Formula & Case & Method & Remark & Vertical 0→+1 CTL above the VBM of 1L WSe2 [eV] & Reorganisation energy released in charge state +1 after vertical charge transition from 0 [eV] & ΔQ = (Σ m_i ΔR_i²)^½ between charge states +1 and 0 [amu^½ Å] \\
\hline
near-interface V_O, amorphous HfO2 on 1L WSe2 & d = 3.2 Å from interface 1 into a-HfO2, local coordination 3 × Hf & HSE06+D3(BJ) & one site in one model; the defect moves or rebonds away from this site; this method missed its lab check & 1.03 & 0.67 & 6.5 \\